First-principles data

monoclinic La2SrF8 [Cm]
functional: r2SCAN
energy above the ground-state hull: 72 meV/atom
E_coh per atom: 5.88 eV atom⁻¹
theoretical density: 5.06 g/cm³

monoclinic CrBi2Tl3S6 [C2/m]
functional: r2SCAN+rVV10 shifted to the HSE06 gap
static refractive index n(0): 3.46
optical dielectric constant: 12.0
refractive index n (λ = 589 nm): 4.19
static electronic birefringence: 0.048
birefringence Δn at 589 nm: 0.484
direct absorption onset at α = 1 μm⁻¹: 1.60 eV

CsRb(SeH)2 [I4/m]
functional: r2SCAN+rVV10
average volume per atom: 26.2 Å³ per atom

orthorhombic AuGdBaSe3 [Cmcm]
functional: HSE06
calculated Eg^dir: 2.23 eV
calculated band-gap energy (incl. SOC): 1.90 eV

orthorhombic ordered Cs0.5Li0.5LaO2 [Cmcm]
functional: r2SCAN
electron effective mass along the a axis: 0.49 m_0
me*[010]: 1.1 m_0
effective electron mass in the c direction: 1.6 m_0

monoclinic ZrCe2Na3Se6 [C2/m]
functional: r2SCAN+rVV10
hole mass along the b-axis: 2.3 m_0
hole mass 15° off [101]: 5.1 m_0
hole mass 15° off [10−1]: 27 m_0

monoclinic V5C2 [C2/c]
functional: r2SCAN
real relative permittivity (n² − k²) at 633 nm: 2.0
optical dielectric constant (imaginary part, 633 nm): 27

SrTiOsO6 [C2]
functional: HSE06
calculated electronic band gap: 1.73 eV